Si(110):H (1 H per top Si), etch step (*Si)Si(OH)3 + H2O(g) + NH3(g) → *SiH + NH3(g) + Si(OH)4(g) (H2O breaking the last Si-Si back bond, with NH3 as the proton's relay; once the site has reacted with 2 H2O), 1.25 nm² surface cell
functional: HSE06-D3(BJ)//r2SCAN+rVV10 with a ωB97M-V cluster correction
remark: r2SCAN+rVV10 missed its lab check on barriers; a higher saddle may lie on the way; may include the relief of strain in an etched pit; the saddle covers only a later part of the step; the saddle covers only part of the step
ΔE‡_rev (adsorbed products → TS): 2.29 eV

α-cristobalite SiO2(101) with 4.9 NH2 per nm², etch step (*O)3Si(NH2) + HCl(g) → (*O)3SiCl + NH3(g) (HCl replacing NH2), 1.63 nm² cell
functional: rev-vdW-DF2//r2SCAN+rVV10
remark: r2SCAN+rVV10 missed its lab check on barriers; a higher saddle may lie on the way; a lower path may exist; the saddle covers only a later part of the step; the saddle covers only part of the step; the surface is metastable, as it has a lower form
ΔE‡_rev (adsorbed products → TS): 1.03 eV

(0001)-oriented GaN with a surface that is 2×2 reconstructed with N adatoms and otherwise covered by adsorbed hydrogen, reaction OH* + H* → H2O(g) (recombinative desorption) at an adatom and the nearest rest atom (N-H and Ga-OH), 1.05 nm² surface cell
functional: r2SCAN+rVV10
remark: this method missed its lab check on barriers; other bonds change too; the saddle may be that of another motion
ΔE‡_rev (adsorbed products): 2.60 eV
max(E_j − E_i) over all states i and later states j of the reaction path, including the desorbed state: 3.61 eV

Ge dangling bond backed by two Si and one Ge near the interface of SiO2 on relaxed Si0.5Ge0.5(001), 0.5 Å into the Si0.5Ge0.5 from interface 2, total charge +1, reaction: Ge-H + H in a bond of the channel → bare Ge + H2
functional: r²SCAN
remark: one path at one site in one model; the same calculation in HSE06 missed its lab check
backward barrier: 0.87 eV

a Si dangling bond (backed by two C and one O) near the interface of SiO2 on 3C-SiC(001), 0.8 Å into the 3C-SiC from interface 1, total charge 0, reaction: Si• + H2O → Si-OH + H
functional: HSE06
remark: one path at one site in one model; the bonds that change differ from those named; a higher saddle may be missing; the products have a lower arrangement; not checked against measurements
backward barrier: 0.71 eV